{"compound": "Ni2In-type Cu2In", "method": "DFT-PBEsol", "remark": "doubtful: it includes the strain energy of another functional's geometry", "formation energy [eV per atom]": 0.1, "experiment": "formation enthalpy -24 kJ/mol, or -0.0829 eV/atom (η)"}
{"compound": "RuCoPtSi6", "space_group": "Imm2", "method": "DFT-PBEsol", "formation energy [eV per atom]": -0.5}